Computed values

Al(N(CH3)2)Cp adsorbed on Al/Rh-terminated RhAl(110) was studied in rev-vdW-DF2, where its nearest-neighbour Al_ads–Rh_surf distance equals 2.50 angstrom, its minimum Al(ads)-Al(surf) bond distance equals 2.72 angstrom, its nearest-neighbour N_ads–Al_surf distance equals 2.06 angstrom, its aluminum–nitrogen bond length in the adsorbate equals 1.96 angstrom, its carbon–nitrogen bond length in the adsorbate equals 1.48 angstrom and its length of the longest Al-C bond within the adsorbed species equals 2.23 angstrom.
Within PBEsol on rescaled r2SCAN geometries, a free-standing 3.09 nm thick (10-10) film of hexagonal Os in P63/mmc (26 atomic layers, both faces Os-terminated and cut 0.79 Å above the next layer, 300 K, current along [1-210]) (remark: not checked against measurements; functionals differ widely on its moments) is found to have a ballistic conductance divided by width (G_b/W) of 44.7 G₀/nm, a conductance per unit cross-section in the ballistic limit of 1.13 ×10¹⁵ S/m², a per-area ballistic conductance ratio (G/A)/(G/A)_bulk of 0.948 and a ratio of electrical conductivity to that of the bulk for a common constant relaxation time of 0.799.
Within r2SCAN on r2SCAN+rVV10 geometries, the reaction Si-O + H2O → Si-OH + H-O of one molecule with one Si-O bond in Si4O5N2 (amorphous) (lowest found in a search over such bonds) (remark: the same calculation in r2SCAN+rVV10 missed its lab check on reaction energies; a learned potential made the glass) is found to have a ΔE_r with respect to the isolated gas molecule and the empty glass host (exothermic if < 0) of -0.97 eV.
An O vacancy (charge +1; the missing O was bonded to 3 In and 1 Zn; nearest metals In at 1.9 Å, Zn at 2.2 Å, In at 2.5 Å, In at 2.8 Å and In at 2.9 Å) in low-density amorphous structure of InGaZnO4 at 5.53 grams per cubic centimetre was studied in r²SCAN (remark: not checked against measurements; a learned potential made the glass; this form is never the stable one in HSE06), where its square root of the second central moment of the full EPR spectrum due to In, Ga and H hyperfine interactions equals 244.1 mT, its rms width of the whole ESR spectrum from In, Ga and H hyperfine coupling with the dominant nucleus omitted equals 33.3 mT and its unpaired-spin participation ratio relative to the cell size (about 170 atoms) equals 0.059.
A Ga atom (bonded to 4 O; 3.76 Å from the defect) at interstitial H (charge +1; as a hydroxyl; nearest metals Ga at 2.4 Å, In at 2.7 Å, In at 2.7 Å, Ga at 3.0 Å and Zn at 3.3 Å) in a-InGaZnO (In:Ga:Zn = 1:3:2) was studied in HSE06 on r2SCAN geometries (remark: such values missed their lab check; a learned potential made the glass), where its ⁷¹Ga quadrupolar coupling constant C_Q equals -11.7 MHz.
Within ωB97M-V without VV10//ωB97X-D3(BJ), gaseous SnCl2(NCMe) (name: (acetonitrile)dichlorotin) (remark: not checked against measurements) is found to have an electronic contribution to the mean static polarizability of 14.6 Å³.
Fe on B's site in BN in F-43m (neutral, 5 unpaired electrons) was studied in HSE06 (partly with r2SCAN force constants) + T-matrix and Boltzmann transport (remark: the same calculation in r2SCAN missed its lab check; leaves out scattering by the defect's spin or reorientation), where its lattice thermal conductivity (LTC) with 1 × 10^17 defects/cm^3 at room temperature equals 900 W/m·K, its phonon thermal conductivity at room temperature and a defect density of 1 × 10¹⁸ cm⁻³ equals 866 W/m·K, its lattice thermal conductivity at room temperature for a defect concentration of 1 × 10¹⁹ cm⁻³ equals 709 W/m·K, its κ_ph (T = 300 K, N_def = 1 × 10²⁰ cm⁻³) equals 371 W/m·K and its lattice thermal conductivity at room temperature for a defect concentration of 1 × 10²¹ cm⁻³ equals 120 W/m·K.
Within r2SCAN+rVV10, Ge-doped antipolar orthorhombic Pbca ZrO2 with 6.25% of the cation sites occupied by Ge (stress-free, one quasi-random Zr30Ge2O64 cell) is found to have an average AIM (Bader) charge of Ge of 2.49 e, an average AIM (Bader) charge of Zr of 2.69 e and an average AIM (Bader) charge of O of -1.34 e.
Within r²SCAN, Cl on O's site in amorphous In-Ga-Zn oxide (In:Ga:Zn = 2:3:1) (at an O site originally bonded to Ga at 1.88 Å, Ga at 2.02 Å, Zn at 2.12 Å, In at 2.22 Å) (remark: a learned potential made the glass; not checked against measurements; one site in one model) is found to have an O vacancy filling energy relative to ½Cl2 (q = 0 empty, q = +1 filled, E_F at the CBM, negative if exothermic) of -2.02 eV and an O vacancy filling energy relative to ½Cl2 (q = +2 empty, q = +1 filled, E_F at the CBM, negative if exothermic) of -1.18 eV.
Within rev-vdW-DF2, adsorbed SiCl2CH3 on Si-terminated C54-TiSi2(111) is found to have a q_Bader(ads) of -0.41 e, a work function change upon adsorption at one adsorbate per 1.36 nm² of 0.36 eV and a harmonic ν_max of the adsorbate of 3026 cm⁻¹.
the reaction Al(CH3CH(CH2)CH3)2(Cp)* → Al(CH3CH(CH2)CH3)2* + (Cp)* on Al-terminated Al3Ta(110) was studied in RPBE//rev-vdW-DF2 (remark: the barrier may be too low, as DFT didn't follow the whole path), where its transition-state energy relative to the gas-phase reactant equals 0.86 eV.
Interstitial O at the 1/2⟨111⟩ edge dislocation in Mo in Im-3m (Burgers vector 1/2⟨111⟩, line along ⟨112⟩, glide plane (110), one defect per 7.7 Å of line) was studied in RPBE on PBEsol geometries (remark: the same calculation in r2SCAN missed its lab check in other metals), where its binding energy to the dislocation (positive = attractive) equals 2.11 eV.
Within PBE0-D3(BJ)/SMD//B3LYP-D4 with 12 explicit outer waters, the complexation equilibrium [Pb(H2O)6]²⁺ + C4H4O6²⁻ ⇌ [Pb(C4H4O6)(H2O)2] + 4 H2O in water (ligand, in any protonation state: L-tartrate) (remark: the same calculation in ωB97M-V/SMD missed its lab check; the method's mean absolute error on like measurements is 2.2 log units) is found to have a log₁₀ K_bind (25 °C) of 6.5.
the gas-phase dissociation CH2SiMe3⁻ → CH3Si(CH2)CH3 + CH3⁻ (parent molecule: trimethylsilylmethyl radical) was studied in ωB97M-V//ωB97X-D3(BJ) (remark: not checked against measurements), where its dissociation energy D_0 equals 3.12 eV.
Within PBEsol ΔSCF on r2SCAN+rVV10 geometries, an Al atom (in C4H10Al; bonded to 2 C, and to O and 2 Ir of the surface) of reacted AlEt3 (split into C4H10Al (on Ir and O) and C2H5 (on O)) on Ir(111), with a quarter layer of O in fcc hollows (2×2) (coverage 0.98 per nm²) (remark: its lab check passed, but had no case like this; its calibration, in a metal, may not carry over; other products may be lower) is found to have an Al 2p3/2 BE (vs. E_F, one-point calibration to experiment) of 72.68 eV.
The reaction Si-N + HF → Si-F + H-N of one molecule with one Si-N bond in H-containing amorphous SiOCN (11 at.% H, simulated as Si40O40N18C10H14) (at one 1.72 Å bond picked as typical, with the attacked Si bonded to 2 O and 2 N, and the leaving N to 3 Si at angles of 122° and 127° to the bond) was studied in r2SCAN on r2SCAN+rVV10 geometries (remark: not checked against measurements; the glass is a bond-switching model), where its E(pre-reaction complex) − E(empty glass) − E(free molecule) equals -0.29 eV.